1. reaction Mo(acac)3(g) + 6 O3(g) → Mo(s) + 9 CO2(g) + 6 CO(g) + 21/2 H2(g), acac: acetylacetonate: r²SCAN+rVV10//rev-vdW-DF2 (remark: this method missed its lab check, putting depositions too far uphill) electronic reaction energy -33.34 eV, reaction free energy with each gas at 1 bar (200 °C) -47.42 eV, reaction free energy with each gas at 1 bar (300 °C) -49.90 eV, reaction free energy with each gas at 1 bar (400 °C) -52.39 eV
2. the reaction IrH(PF3)4(g) + 2 O2(g) → Ir(s) + 4 POF3(g) + 1/2 H2(g): optB88-vdW//rev-vdW-DF2 (remark: this method missed its lab check, putting depositions too far uphill) electronic reaction energy -9.07 eV, reaction free energy with each gas at 1 bar (200 °C) -9.90 eV, reaction free energy with each gas at 1 bar (300 °C) -10.06 eV, reaction free energy with each gas at 1 bar (400 °C) -10.21 eV